First-principles data

[DSH] CdBeSSe [P3m1]: calculated band gap = 2.3 eV
[vdW-DF3-opt1] LiScIrSb [F-43m]: mean electron effective mass = 0.45 electron masses